formula	case	functional	result
SiH₂FN(CH₃)₂···HF precursor complex on the gas-phase protolysis pathway to SiHF₂N(CH₃)₂ + H₂	S = 0	ωB97X-D3(BJ)	H–H distance (bond formed in the reaction) 2.97 Å; MBO(H–H) for the bond made in the reaction 0.00
transition state of the gas-phase reaction MoH2Cp2 + cyclo[NHSiH2NHSiH2] → MoH(cyclo[NSiH2NHSiH2])Cp2 + H2	singlet path; second reactant: a molecular model of a silazane ring of two Si; surface modeled: silicon nitride	ωB97X-D3(BJ)	forming H–H bond length 0.99 Å; Mayer bond index of the incipient H–H bond 0.47
activated complex in the gas-phase protolytic reaction between SiH₂Cl₂ and CH₃SH that yields SiHCl₂SCH₃ and H₂	along the singlet reaction coordinate	ωB97X-D3(BJ)	forming H–H bond length 1.18 Å; Mayer bond index of the incipient H–H bond 0.26